Calculated properties

1. an In vacancy near the interface of pseudomorphic In0.5Ga0.5As on InP(001), 0.8 Å into the InP from interface 1, at a site bonded to 2 As + 2 P: DFT-HSE06 (remark: one site in one model; the defect moves or rebonds away from this site) total spin moment in charge state +3 0.00 μ_B, shortest interatomic distance across the vacant site, P-As, for charge state q = +3 2.37 Å
2. Ga(CH3)3 + CF3 → Ga(CH2)(CH3)2 + CHF3 (abstraction, gas phase): ωB97X-D3(BJ) C–H bond distance (reacting bond, first reactant) 1.10 Å, BO_Mayer(C–H) of the reacting bond in reactant 1 0.95, Hirshfeld charge of Ga in the first reactant 0.52 e, Hirshfeld charge of the reaction-site C atom in the first reactant -0.29 e
3. reaction Co(Me-amd)2* + H* → Co(Me-amd)* + HMe-amd* on Si-terminated CoSi2(111) precovered with 8.1 H per nm², 1.49 nm² cell, HMe-amd: N,N'-dimethylacetamidine, Me-amd: N,N'-dimethylacetamidinate: rev-vdW-DF2 (remark: this method missed its lab check on clean surfaces' barriers; it may split as it lands; the layer has a lower arrangement that the search missed) activation barrier from reactants adsorbed at infinite separation 1.26 eV
4. BN (F-43m), B on N's site, charge +1, spin 1/2, about Cs symmetry, nucleus: N with 4 B at 1.52 to 1.58 Å, 2.64 Å from the atom with the most spin, mean of 2 alike: r2SCAN on HSE06 geometries (remark: the ground state is unsure; the sign means little, as η is near 1) CQ(¹⁴N) 0.27 MHz
5. gas-phase dissociative ionization e⁻ + InMe3(NHMe2) → InMe3 + HNMe2⁺ + 2 e⁻: CCSD(T)//ωB97X-D3(BJ) (remark: not checked against measurements) thermodynamic threshold (T = 0 K) 9.16 eV
6. gaseous Ir(acac)(cod), name: (acetylacetonato)(1,5-cyclooctadiene)iridium: binary-encounter-Bethe (BEB) theory on G0W0 levels//ωB97X-D3(BJ) (remark: not checked against measurements) k_ion (Maxwellian electrons, kBT = 2 eV) 2.5e-15 m³/s, k_ion (Maxwellian electrons, kBT = 3 eV) 1.5e-14 m³/s, k_ion (Maxwellian electrons, kBT = 5 eV) 7.8e-14 m³/s, k_ion (Maxwellian electrons, kBT = 10 eV) 3.6e-13 m³/s
7. H_i close to the Si(111)–SiO2 boundary, d = 0.1 Å from interface 1 into a-SiO2, bonding: 2 Si (q = +1), 1 Si (q = -1): DFT-HSE06 (remark: one site in one model; a metastable level; its rebonding leaves an atom further out short of a bond; this method missed its lab check; includes rebonding) vertical CTL (0 → -1) referenced to the Si VBM 1.24 eV, relaxation energy after the vertical transition from charge 0 to -1 0.73 eV, ΔQ (0/-1) 8.1 amu^½ Å
8. the reaction SiBr2N(CH3)2* → SiBrN(CH3)2* + Br* on Si-terminated C49-TiSi2(021) (axes a < c < b): rev-vdW-DF2 (remark: this method missed its lab check) activation energy (Ea) relative to the adsorbed reactant state 0.07 eV
9. metal-ferroelectric-metal stack of (111)-oriented Pca2_1 Hf0.5Zr0.5O2 and Rh(111) electrodes at zero bias, ferroelectric: ordered alloy, 10 cation layers, single domain, electrodes: FCC Rh strained to the ferroelectric, interfaces: abrupt, polarization reference: cubic fluorite: r2SCAN+rVV10 (remark: not checked against measurements) internal electric field along the film normal (positive along the polarization) 0.4 MV/cm
10. a-In–Ga–Zn–O with cation ratio In:Ga:Zn = 2:1:3, metal with a share of the trapped electrons at an O vacancy (charge 0): HSE06 on r2SCAN geometries (remark: such values missed their lab check, which had only other elements; a learned potential made the glass; some sites may ionize in a larger cell; some sites include a lasting rearrangement of the glass) 5-site mean of the magnitude of C_Q = eQV_zz/h for In-115 bound to 5 O 235 MHz
11. wurtzite ZnO (P63mc), Na on Zn's site next to interstitial Li, in its lowest form at each charge: DFT-HSE06 (remark: not checked against measurements) formation energy change ΔE_form of the defect in charge state 0 for a -1.5% hydrostatic change in cell volume 124 meV, formation energy change ΔE_form of the defect in charge state 0 for a +1.5% hydrostatic change in cell volume -124 meV, ΔE_form (-2% biaxial strain, (001) plane, q = 0) 149 meV, ΔE_form (+2% biaxial strain, (001) plane, q = 0) -169 meV, ΔEf (q = 0) at -1% strain under uniaxial stress along [100] 22 meV, ΔEf (q = 0) at +1% strain under uniaxial stress along [100] -23 meV
12. clean Pt(111) surface, C atom (in C3NiO3; bonded to O and Ni) of the adsorbed product of the step Ni(CO)4 → Ni(CO)3* + CO*, areal coverage of 0.94 per square nanometer: RPBE ΔSCF on r2SCAN+rVV10 geometries (remark: its lab check passed, but had no case like this; the program warned about the relaxation's electronic state; the product may have lower forms) C 1s core-level binding energy relative to EF (calibrated against one experimental peak) 285.87 eV
13. hydroxylated monoclinic HfO2(-111), with 2.3 terminal OH and 2.3 bridging OH per nm², band of the C-H stretch of CH3 bonded to C (the higher in wavenumber of 2 such; one mode per cell) at the reacting site after the step O-H* + AlEt3 → O-AlEt2* + C2H6, 1.3 nm² cell: DFT-PBEsol (remark: not checked against measurements; the product may have lower forms; rough, from few k-points) integrated IR absorption intensity per cell, summed over both in-plane polarisations 10 km/mol
14. clean (100)-oriented TiN surface, C atom (in C4H10N; bonded to 3 H and C; one of 3 alike) of the adsorbed product of the step SiH2(NHtBu)2 → SiH2(NHtBu)* + NHtBu*, areal coverage of 0.86 per square nanometer: PBEsol ΔSCF on r2SCAN+rVV10 geometries (remark: not checked against measurements; the program warned about the relaxation's electronic state; the product may have lower forms; the hole is probably overscreened in this small cell) core-level C 1s binding-energy shift (relative to C bonded to 3 H and C in gaseous SiH2(NHtBu)2, after adding the adsorbate-free surface's work function) -1.48 eV
15. Cl-terminated Si0.5Ge0.5(100)-(2×1) (one Cl per dimer atom), one impact of a neutral 25 eV Ar atom, vertical incidence, aimed 0.1 Å from the highest Si, line passing 0.64 Å from an Cl at z = +1.9 Å and 0.10 Å from an Si at z = 0 (z up from the top), slab 0 K, depth below the host's top atom, negative above: r2SCAN molecular dynamics (remark: one trajectory, not a mean) increase in potential energy at t = 507.3 fs 11.07 eV, increase in potential energy at t = 675.3 fs 9.46 eV
16. amorphous indium zinc oxide with an atomic In:Zn ratio of 1:1, O atom (bonded to 2 In and 2 Zn; 3.30 Å from the defect) at an O vacancy with one H 4.1 Å away (charge -1; as H on metal; the missing O was bonded to 2 In and 2 Zn; the metals nearest to the vacant site are Zn at 1.6 Å, In at 1.8 Å, In at 2.5 Å, In at 3.1 Å and Zn at 3.3 Å): LAK on r2SCAN geometries (remark: such values missed their lab check; a learned potential made the glass; metals trap two of the electrons, and in HSE06 such forms are almost never as stable as charge +1) NQCC C_Q for ¹⁷O -2.03 MHz
17. nickel, vacancy-assisted diffusion of substitutional Pd on Ni sites, path: the lowest for long-range travel: RPBE (remark: a rival form or path lies close; this method missed its lab check) migration barrier at a hydrostatic volumetric strain of -1.5% 1.039 eV, migration barrier at a hydrostatic volumetric strain of +1.5% 0.994 eV, migration energy at -2% biaxial strain in the (111) plane for the most favorable orientation 1.009 eV, migration energy at +2% biaxial strain in the (111) plane for the most favorable orientation 0.912 eV, diffusion barrier for the most favourable orientation under uniaxial [100] loading, strain -1% 0.987 eV, diffusion barrier for the most favourable orientation under uniaxial [100] loading, strain +1% 0.949 eV
18. (V_O + H) near the interface of amorphous SiO2 with overlying monoclinic HfO2(001), m-HfO2 side of interface 1, defect-interface separation 5.9 Å: DFT-HSE06 (remark: one site in one model; this method missed its lab check) isotropic HFCC (177Hf) of the atom with the largest spin population, charge state 0 -52.8 MHz
19. an N vacancy with added 2 H near the interface of Si3N4 on Si(001), 3.7 Å into the amorphous Si3N4 from interface 1: TASK (remark: one site in one model; one charge is only metastable; the glass itself may hold the carrier; the defect moves or rebonds away from this site; the same calculation in HSE06 missed its lab check) thermodynamic transition level ε(0/-1) relative to the Si valence band maximum -0.63 eV
20. zirconium(IV) carbide (Fm-3m), Mg diffusion via vacancies, substitutional on the Zr site, paired with V_Zr: optB86b-vdW on r2SCAN geometries (remark: not checked against measurements; a lower path may be missing; activation energies built on it missed their lab check) migration energy for three-dimensional diffusion 5.77 eV, maximum saddle-point energy of the dopant-moving jumps, with the lowest dopant–vacancy pair as zero 3.49 eV
21. (001)-oriented polar orthorhombic Hf0.5Zr0.5O2 (space group Pca2_1) between short-circuited oxygen-terminated RuO2(100) electrodes, 8 cation planes thick, ordered alloy, rutile RuO2 strained to fit the film, abrupt single-domain model, polarization counted from cubic fluorite, with 1/2 O removed and 1/2 N added for each outermost cation at its top interface, polarized toward the top interface, at the interface that the polarization points toward: r2SCAN+rVV10 (remark: not checked against measurements; an electrode reconstructed; the film became distorted at an interface; the film reconstructed here) number of contacts per unit area between film Hf and electrode Ru atoms 7.6 per nm², length of the shortest contact between hafnium in the film and ruthenium in the electrode 2.70 Å, average Hf(film)–Ru(electrode) contact distance 3.33 Å, number of contacts per unit area between film Zr and electrode Ru atoms 7.6 per nm², length of the shortest contact between zirconium in the film and ruthenium in the electrode 2.99 Å, average Zr(film)–Ru(electrode) contact distance 3.25 Å
22. magnesium monoxide, Pd_Mg, charge +1, spin 1/2, about D4h symmetry, nucleus: O with 5 Mg at 2.05 to 2.11 Å and 1 Pd at 2.21 Å, 2.21 Å from the atom with the most spin, mean of 2 alike: PBEsol on HSE06 geometries Fermi contact hyperfine coupling a_iso of ¹⁷O -66.8 MHz, uniaxial hyperfine constant b of the oxygen-17 nucleus (A∥ = a + 2b) -25.5 MHz, ¹⁷O quadrupolar coupling constant CQ -2.95 MHz, net spin within the atom's Voronoi cell 0.158 electrons
23. amorphous indium gallium oxide with an atomic In:Ga ratio of 1:2, H atom (neighbours Ga at 1.70 Å (which has 3 O), Ga at 1.79 Å (4 O); nearest O at 2.54 and 2.61 Å) at an O vacancy holding one H (charge +1; as H on metal; the missing O was bonded to 1 In and 3 Ga; nearest metals Ga at 1.9 Å, Ga at 1.9 Å, Ga at 2.4 Å, In at 2.7 Å and Ga at 3.2 Å): DFT-r2SCAN (remark: such values missed their lab check, which had only other elements; a learned potential made the glass) electric quadrupole coupling constant C_Q of the ²H nucleus 0.062 MHz, quadrupolar asymmetry 0.29
24. ruthenium monoaluminide (Pm-3m), Os diffusion via vacancies, substitutional on the Al site, paired with V_Al: DFT-r2SCAN (remark: not checked against measurements; the vacancy wasn't relaxed in its final electronic state; in the lowest pair an atom of Ru has filled the Al vacancy and left its own site empty) solute–vacancy binding enthalpy at 0 K (positive when the pair is bound) 0.64 eV
25. α-aluminum(III) oxide (R-3c), nearest-neighbor C_Al–Zn_Al pair, most stable geometry for each charge state: DD-r2SCAN (remark: the supercell may bias an open shell's anisotropy; not checked against measurements) lowest principal value of the elastic dipole tensor for q = +1, EF = E_VBM (positive = expansive) 4.4 eV, intermediate principal value of the force dipole tensor (elastic dipole, positive for dilation of the crystal) in the +1 charge state, EF at the valence band top 6.7 eV, highest elastic dipole principal value for the defect with charge +1, Fermi level at the top of the valence band (expansion positive) 24.9 eV
26. Al(CH3)2Cl* on Al-terminated Al3Ti(110) precovered with 17.1 Al*/nm², slab cell with a surface area of 1.4 nm²: r2SCAN+rVV10//rev-vdW-DF2 (remark: the same calculation in rev-vdW-DF2 missed its lab check on clean surfaces) surface binding energy of the adsorbate, Eb (negative if bound) -0.90 eV
27. A-lanthanum sesquioxide, Zn_La, charge 0, spin 1/2, about Cs symmetry, nucleus: La with 7 O at 2.34 to 2.79 Å, 2.75 Å from the atom with the most spin, mean of 2 alike: PBEsol on HSE06 geometries (remark: a lower, rearranged state exists) net spin within the atom's Voronoi cell -0.005 electrons
28. hydroxylated monoclinic ZrO2(001) (bridging OH density 7.5 nm⁻²), band of the bend of OH bonded to Mo and two Zr (the lower in wavenumber of 2 such; one mode per cell) at the reacting site after the step O-H* + MoO2Cl2 → O-MoO2Cl* + HCl, 1.1 nm² per periodic cell: rev-vdW-DF2 (remark: not checked against measurements; the product may have lower forms; less sure, as it couples to atoms that were held) infrared band strength per cell for out-of-plane polarisation 4.6 km/mol
29. an extra Rh atom in amorphous Hf2Si2O5N2, mean over cells' lowest sites: DD-PBE0 on r2SCAN geometries (remark: not checked against measurements; a learned potential made the glass; charge or spin leaves the guest in some cells) (3+/2+) CTL above the VBM 1.79 eV
30. β-trisilicon tetranitride, nearest-neighbor Hf_Si–O_i pair, spin magnetic moments of 1 and 0 μB in charge states -1 and -2, respectively, metastable in charge state -1: DD-r2SCAN (remark: one charge is never the lowest (negative U); such values missed their lab check) vertical PL energy, conduction band electron captured by the defect at q = -1 3.42 eV, E_abs for electron photoemission to the conduction band from q = -2 (vertical) 5.39 eV, vertical emission energy for radiative capture of a hole by the defect in charge state -2 1.56 eV, vertical excitation energy from the VBM to the defect level, initial charge state -1 3.53 eV
31. the gas-phase protolysis HfCl2F2 + HF → HfClF3 + HCl: PW6B95-D3(BJ)//ωB97X-D3(BJ) (remark: the same calculation in ωB97M-V missed its lab check on transition metals' reaction enthalpies) enthalpy of reaction at 298 K -21.2 kJ mol⁻¹
32. Zr monomer on Rh(110): RPBE (remark: the same calculation in r2SCAN+rVV10 missed its lab check on metal adatoms; the adatom is metastable, as it's lower once it enters or rearranges the surface) E_ads (vs. isolated atom, negative = bound) -7.346 eV